crystal; system; functional; remark; initial-state O 1s binding energy relative to the average for oxygen in the defect-free film [eV]; initial-state O 1s core-level shift (CLS) from the same atom's binding energy in the pristine structure [eV]
low-density amorphous InGaZnO4 (5.24 g/cm³); "O atom (bonded to 1 In, 1 Ga and 1 Zn; 2.67 Å from the defect) at interstitial H (charge -1; as H on metal; nearest metals Zn at 1.6 Å, Zn at 1.7 Å, In at 3.3 Å, Zn at 3.4 Å and Zn at 3.4 Å)"; DFT (r2SCAN); "not checked against measurements; a learned potential made the glass; usually not the lowest form at this charge; without the cell's charged background, about 0.2 eV higher per unit of positive charge; with the core hole its sign may differ"; 0.21; -0.09